Calculated properties

clean m-HfO<sub>2</sub>(-111), surface Hf atom (bonded to 6 O, and to Cl of the adsorbate; 1.4 Å below the adsorbate-free surface's top heavy atom; one of 3 alike) beside the adsorbed product of the step HfCl4 → HfCl3* + Cl*, coverage 0.76 per nm²; PBEsol ΔSCF on r2SCAN+rVV10 geometries (remark: its lab check passed, but had no case like this; its calibration, in a metal, may not carry over; the product may have lower forms; less sure for a transition metal in a compound); core-level Hf 4f7/2 binding energy (from the vacuum level of the adsorbate-free surface, calibrated to one measured line): 21.31 eV